{"compound": "(0001) face of 4H-SiC fully covered with OH, one on each surface Si atom", "system": "ordered monolayer of the aminosilane C8H21NSi (O-H* + R-SiMe2(NMe2) → O-SiMe2R* + HNMe2, R = butyl), 2.04 molecules per nm², 1 per cell", "method": "rev-vdW-DF2", "remark": "this kind of calculation missed its lab check; on the hexagonally stacked one of this polytype's two terraces; such tilts were far too large", "inclination of the molecular tails to the surface normal [degrees]": 33}
{"compound": "bare Ir(111) substrate", "system": "ordered monolayer of the thiol C11H24S (R-SH → RS* + ½ H2, R = undecyl), 3.93 molecules per nm², 1 per cell", "method": "rev-vdW-DF2", "remark": "this kind of calculation missed its lab check; such tilts were far too large", "inclination of the molecular tails to the surface normal [degrees]": 47}
{"compound": "bare Ta(110)", "system": "ordered monolayer of the phosphonic acid C4H11O3P (R-PO(OH)2 → RPO3* + H2, R = butyl), 4.35 molecules per nm², 1 per cell", "method": "rev-vdW-DF2", "remark": "this kind of calculation missed its lab check; such tilts were far too large", "inclination of the molecular tails to the surface normal [degrees]": 42}
{"compound": "hydroxylated monoclinic HfO2(-111) with terminal and bridging OH densities of 2.3 and 2.3 nm⁻² respectively", "system": "ordered monolayer of the silanetriol C10H7F17O3Si (O-H* + R-Si(OH)3 → O-Si(OH)2R* + H2O, R = 1H,1H,2H,2H-perfluorodecyl), 2.29 molecules per nm², 1 per cell", "method": "rev-vdW-DF2", "remark": "this kind of calculation missed its lab check; such tilts were far too large; the silanes aren't cross-linked; protons moved, so the layer isn't quite the equation's product; includes a rearrangement of the surface", "inclination of the molecular tails to the surface normal [degrees]": 56}
{"compound": "bare Ru(0001)", "system": "ordered monolayer of the amine C10H6F17N (R-NH2 → RNH2*, R = 1H,1H,2H,2H-perfluorodecyl), 2.65 molecules per nm², 1 per cell", "method": "rev-vdW-DF2", "remark": "this kind of calculation missed its lab check; such tilts were far too large", "inclination of the molecular tails to the surface normal [degrees]": 50}
{"compound": "H-terminated Ge(111) (one H per surface Ge atom)", "system": "ordered monolayer of the alkyne C6H10 (Ge-H* + R-C≡CH → Ge-CH=CHR*, R = butyl), 3.61 molecules per nm², 1 per cell", "method": "rev-vdW-DF2", "remark": "this kind of calculation missed its lab check; such tilts were far too large", "inclination of the molecular tails to the surface normal [degrees]": 62}
{"compound": "bare Rh(111) substrate", "system": "ordered monolayer of the phosphonic acid C10H6F17O3P (R-PO(OH)2 → RPO3* + H2, R = 1H,1H,2H,2H-perfluorodecyl), 2.68 molecules per nm², 1 per cell", "method": "rev-vdW-DF2", "remark": "this kind of calculation missed its lab check; such tilts were far too large", "inclination of the molecular tails to the surface normal [degrees]": 47}
{"compound": "bare (100)-oriented TiN surface", "system": "ordered monolayer of the phosphonic acid C6H2F5O3P (R-PO(OH)2 → RPO3H* + ½ H2, R = pentafluorophenyl), 2.8 molecules per nm², 1 per cell", "method": "rev-vdW-DF2", "remark": "this kind of calculation missed its lab check; such tilts were far too large", "inclination of the molecular tails to the surface normal [degrees]": 41}
{"compound": "bare Au(111) substrate", "system": "ordered monolayer of the alcohol C12H26O (R-OH → RO* + ½ H2, R = dodecyl), 4.58 molecules per nm², 1 per cell", "method": "rev-vdW-DF2", "remark": "this kind of calculation missed its lab check; such tilts were far too large; without the herringbone reconstruction", "inclination of the molecular tails to the surface normal [degrees]": 39}
{"compound": "bare (100)-oriented TiC surface", "system": "ordered monolayer of the thiol C4H10S (R-SH → RS* + ½ H2, R = butyl), 3.57 molecules per nm², 1 per cell", "method": "rev-vdW-DF2", "remark": "this kind of calculation missed its lab check; such tilts were far too large", "inclination of the molecular tails to the surface normal [degrees]": 65}
{"compound": "clean wz-ZnO(10-10) surface", "system": "ordered monolayer of the carboxylic acid C7H6O2 (R-COOH → RCOO* + H*, R = phenyl, H* on a surface anion), 2.98 molecules per nm², 1 per cell", "method": "rev-vdW-DF2", "remark": "this kind of calculation missed its lab check; such tilts were far too large", "inclination of the molecular tails to the surface normal [degrees]": 55}
{"compound": "hydroxylated monoclinic ZrO2(-111) with 4.5 bridging OH per nm²", "system": "ordered monolayer of the aminosilane C14H16F17NSi (O-H* + R-SiMe2(NMe2) → O-SiMe2R* + HNMe2, R = 1H,1H,2H,2H-perfluorodecyl), 2.25 molecules per nm², 1 per cell", "method": "rev-vdW-DF2", "remark": "this kind of calculation missed its lab check; such tilts were far too large", "inclination of the molecular tails to the surface normal [degrees]": 50}
{"compound": "bare rutile GeO2(110)", "system": "ordered monolayer of the phosphonic acid C4H11O3P (R-PO(OH)2 → RPO3H* + H*, R = butyl, H* on a surface anion), 2.8 molecules per nm², 1 per cell", "method": "rev-vdW-DF2", "remark": "this kind of calculation missed its lab check; sensitive to the slab's thickness; such tilts were far too large", "inclination of the molecular tails to the surface normal [degrees]": 69}
{"compound": "bare Mo(110) substrate", "system": "ordered monolayer of the thiol C6HF5S (R-SH → RS* + ½ H2, R = pentafluorophenyl), 2.86 molecules per nm², 1 per cell", "method": "rev-vdW-DF2", "remark": "this kind of calculation missed its lab check; such tilts were far too large; a packing with broken molecules is lower, so the layer may not last", "inclination of the molecular tails to the surface normal [degrees]": 36}
{"compound": "bare (10-10)-oriented GaN surface", "system": "ordered monolayer of the carboxylic acid C11H5F17O2 (R-COOH → RCOO* + H*, R = 1H,1H,2H,2H-perfluorodecyl, H* on a surface anion), 2.03 molecules per nm², 1 per cell", "method": "rev-vdW-DF2", "remark": "this kind of calculation missed its lab check; such tilts were far too large", "inclination of the molecular tails to the surface normal [degrees]": 62}
{"compound": "hydroxylated α-Al2O3(1-102) with 4.1 terminal and 4.1 bridging OH per nm²", "system": "ordered monolayer of the silanetriol C8H20O3Si (O-H* + R-Si(OH)3 → O-Si(OH)2R* + H2O, R = octyl), 4.11 molecules per nm², 1 per cell", "method": "rev-vdW-DF2", "remark": "this kind of calculation missed its lab check; such tilts were far too large; the silanes aren't cross-linked; protons moved, so the layer isn't quite the equation's product", "inclination of the molecular tails to the surface normal [degrees]": 45}
{"compound": "bare Al(111) substrate", "system": "ordered monolayer of the alkyne C6H10 (R-C≡CH → RCC* + ½ H2, R = butyl), 4.84 molecules per nm², 1 per cell", "method": "rev-vdW-DF2", "remark": "this kind of calculation missed its lab check; such tilts were far too large", "inclination of the molecular tails to the surface normal [degrees]": 23}
{"compound": "bare (10-10)-oriented AlN surface", "system": "ordered monolayer of the carboxylic acid C7H6O2 (R-COOH → RCOO* + H*, R = phenyl, H* on a surface anion), 3.24 molecules per nm², 1 per cell", "method": "rev-vdW-DF2", "remark": "this kind of calculation missed its lab check; such tilts were far too large", "inclination of the molecular tails to the surface normal [degrees]": 44}
{"compound": "bare MgO(100)", "system": "ordered monolayer of the amine C12H27N (R-NH2 → RNH2*, R = dodecyl), 3.79 molecules per nm², 1 per cell", "method": "rev-vdW-DF2", "remark": "this kind of calculation missed its lab check; such tilts were far too large", "inclination of the molecular tails to the surface normal [degrees]": 50}